Calculated properties

1. TiNbZn6 (space group P4/mmm): DFT (PBEsol) lowest zone-center optical phonon frequency (negative if imaginary) 111.6 cm-1, e-ph resistivity at 300 K (I ∥ ab) 21.67 micro-ohm cm, c-axis ρe-ph at 300 K 26.67 micro-ohm cm, electron-phonon coupling strength λ 0.260, average distance an electron travels between collisions at 300 K 6.857 nm
2. CuY3N (space group Pm-3m): r2SCAN meta-GGA (remark: without LO-TO splitting) highest Γ-point phonon frequency 375 cm-1
3. LiLaAg2 (space group R-3m): TPSS electronic density of states near the Fermi level (within about 0.2 eV) 0.689 states/eV per atom, ⟨vF⟩ 4.355 10⁵ m/s
4. LiNbO2 (space group P63/mmc), +1% biaxial strain in the (10-10) plane: DFT (PBEsol) E(ε) − E(0) 2.069 meV/atom, direction-averaged in-plane stress σip (positive for tension) 3.451 GPa
5. InAlSe2 (space group Cc): mBEEF formation energy -0.69 eV/atom
6. Ba3CaFe2S9 (space group P3m1): DFT (PBEsol) (remark: not the ground state; without LO-TO splitting) highest Γ-point phonon frequency 398 cm-1
7. SrIn4Bi2 (space group C2/m): r2SCAN meta-GGA volume per atom 30.1 Å³ per atom
8. Zn2Si (space group Fm-3m): PET-OMat-S (machine-learned potential) lowest zone-center optical phonon frequency (negative if imaginary) 124.9 cm-1
9. Pd2AgGa (space group P4/mmm): DFT (PBEsol) elastic Debye temperature θD 296.2 K
10. Ga2SeS (space group P3m1), uniaxially strained by +1% along [1-100]: r2SCANh theoretical band gap Eg 2.18 eV
11. TaAuAl (space group P4/nmm): HSE06 hybrid DFT electronic density of states near the Fermi level (within about 0.2 eV) 0.370 states/eV per atom
12. Na2YInO4 (space group P2/m): r2SCANh theoretical min. direct gap 4.180 eV
13. Sc2GaN3 (space group P21/m): DFT (PBEsol) elastic Debye temperature θD 713.3 K
14. TaSi2C3 (space group P3m1), uniaxially strained by +1% along [0001]: DFT (PBEsol) volume per atom 11.6 Å³ per atom
15. Ga4AlSb5 (space group R3m): r2SCAN+rVV10 (remark: doubtful: it includes the strain energy of another functional's geometry) formation energy -0.21 eV/atom
16. Sn3Ge2Si3 (space group P3m1), at 2 GPa: r2SCAN meta-GGA lowest zone-center optical phonon frequency (negative if imaginary) 34.38 cm-1
17. Ti4ZrN4 (space group I4/m), -3% biaxial strain parallel to (001): r2SCAN meta-GGA lattice strain perpendicular to the (001) planes 2.457 %
18. MgCuAl (space group I4mm), at the lattice parameters of MgZnAl: DFT (PBEsol) e-ph resistivity at 300 K (I ∥ ab) 10.20 micro-ohm cm, c-axis ρe-ph at 300 K 10.67 micro-ohm cm, electron-phonon coupling strength λ 0.556, average distance an electron travels between collisions at 300 K 8.799 nm
19. Lu2Si2S7 (space group C2/m): DFT (PBEsol) (remark: without LO-TO splitting) highest Γ-point phonon frequency 527 cm-1
20. Zr3MnO (space group Pm-3m): DFT (PBEsol) net magnetic moment μ 0.52 μB per atom
21. Cd3SbBr3 (space group Pm): MACE-MPA-0 (machine-learned potential) bulk modulus B0 13 GPa
22. AuCrS2 (space group R-3m), (10-10)-plane biaxial strain: +2%, cell clamped out of plane: r2SCAN meta-GGA highest zone-center phonon frequency of the computed cell 399.9 cm-1, highest spin moment of any atom 2.916 μB, E(ε) − E(0) 12.86 meV/atom, direction-averaged in-plane stress σip (positive for tension) 5.101 GPa
23. Sc2AlN3 (space group P-3m1), -0.5% biaxial strain parallel to (0001): GW (G₀W₀@HSE06) theoretical band gap Eg 1.68 eV
24. CdZnPb2As4 (space group I-4): r2SCAN meta-GGA electronic density of states near the Fermi level (within about 0.2 eV) 0.043 states/eV per atom
25. RhPt2Mg3 (space group P4/mmm): PBEsol+DMFT largest local d moment surviving at long times in the paramagnet 0.033 μB, largest unscreened (instantaneous) d-shell local moment 0.968 μB, mass enhancement m*/m 1.033
26. PbTi2O5 (space group Pmmn): r2SCAN meta-GGA lowest zone-center optical phonon frequency (negative if imaginary) 33.24 cm-1
27. LaNiSb (space group F-43m): r2SCAN meta-GGA hole conductivity effective mass (directional harmonic mean) 0.245 m0, Hill shear modulus 37.07 GPa, isotropic Young's modulus in the Voigt–Reuss–Hill (VRH) scheme 96.94 GPa, elastic stiffness constant C11 188.2 GPa, elastic stiffness constant C12 31.72 GPa
28. AsTeCl (space group P63mc): rev-vdW-DF2 volume per atom 27.0 Å³ per atom
29. Ti2NSb (space group R3m): DFT-LDA volume per atom 13.9 Å³ per atom
30. Mn2FeNi (space group Pmm2), under 4 GPa: r2SCAN meta-GGA electronic density of states near the Fermi level (within about 0.2 eV) 1.039 states/eV per atom, ⟨vF⟩ 2.331 10⁵ m/s
31. AgAlSiSe4 (space group I-4), uniaxial strain ∥ [001]: +2%, transverse dimensions constant: HSE06 hybrid DFT theoretical min. direct gap 3.163 eV
32. Hf2N (space group R-3m): r2SCAN+SOC electronic density of states near the Fermi level (within about 0.2 eV) 0.716 states/eV per atom, ⟨vF⟩ 3.818 10⁵ m/s, relative total energy (P-3m1 phase taken as zero) 105.0 meV/atom